First-principles data

Ta2NbCN2(0 1 0) in #38 (4.6 Å thick film) was studied in LDA, where its average distance from each atom to its closest neighbor equals 2.006 Å, its film thickness (nucleus to nucleus) equals 3.482 Å and its shortest nearest-neighbor distance equals 1.991 Å.
Within SevenNet-0+D3(BJ) (machine-learned potential), BiSbTe3 in C2/m is found to have a volume of 32.5 A^3/atom.
A (11-20)-cut slab of InGaAlAs3 (≈8-Å-thick layer with the outermost As substituted by N, indices in the ordered crystal's lattice basis) was studied in PBE, where its CBM depth below vacuum equals 3.95 eV.
Within rVV10, a two-dimensional (2D) nanosheet of AgBP2S6 in #5 (thickness of 3 layers) is found to have an average distance from each atom to its closest neighbor of 2.058 Å, a vertical distance between the top and bottom atoms of 16.42 Å and an average interlayer spacing of 6.388 Å.
Within PET-OMAD-S (machine-learned potential), Zn6P3I2Br in #157 is found to have a compression modulus of 31 GPa.
A two-dimensional (2D) nanosheet of TaS2 was studied in PBE, where its cell parameter a equals 3.340 Å and its vertical distance between the top and bottom atoms equals 3.127 Å.
Within PBEsol, BaPtZnGa(11-20) in #160 (6.6 Å thick film) is found to have an average distance from each atom to its closest neighbor of 2.671 Å, a film thickness (nucleus to nucleus) of 5.223 Å and a shortest nearest-neighbor distance of 2.506 Å.
A neutral Li interstitial in Al3NP2 in P3m1 (24-atom cell, from the pure elements) was studied in PBE (remark: doubtful: it includes the strain energy of another functional's geometry), where its E_f equals -0.03 eV.
CsTlSnF6 in #156 was studied in PBE, where its Debye characteristic temperature from elastic data equals 128.0 K.
Within PBE, CoCu2 in #139 is found to have a volume of 11.6 A^3/atom.
HgZnSSe in #160 was studied in MACE-MPA-0 (machine-learned potential) (remark: without LO-TO splitting), where its highest-frequency Γ mode without LO–TO splitting equals 272 cm-1.
Within PBE, SnSi3Ge4 in #38 is found to have an E_f of 0.32 eV/atom.